Calculated properties

amorphous InGaZnO4, 13 O atoms (those within 4 Å of the defect) at interstitial H (charge -1; as H on metal; nearest metals In at 1.7 Å, Ga at 1.9 Å, Ga at 2.9 Å, In at 3.4 Å and In at 3.5 Å) by r²SCAN (remark: not checked against measurements; a learned potential made the glass; usually not the lowest form at this charge; without the cell's charged background, about 0.2 eV higher per unit of positive charge) -> mean initial-state O 1s binding-energy shift (relative to the same atoms without the defect) -0.20 eV